r2SCAN+rVV10 gives Ru(EtCp)2 adsorbed on bare α-Al2O3(0001) (intact molecule, surface coverage 0.73 nm^-2) a substrate deformation energy E_def,sub of 0.75 eV, an adsorbate deformation energy of 0.39 eV, an interaction term of the adsorption energy, with adsorbate and surface in their deformed geometries of -2.89 eV and a non-local van der Waals contribution to the adsorption energy of -0.81 eV. r2SCAN+rVV10 predicts that AlMe2(OiPr) adsorbed on fluorinated monoclinic HfO2(001), with 7.6 bridging F per nm² (intact molecule, surface coverage 0.95 nm^-2) (remark: one of several forms of this termination; the surface is metastable, as it has a lower form) has a substrate deformation energy E_def,sub of 0.63 eV, an adsorbate deformation energy of 0.92 eV, an interaction term of the adsorption energy, with adsorbate and surface in their deformed geometries of -4.50 eV and a non-local van der Waals contribution to the adsorption energy of -0.57 eV.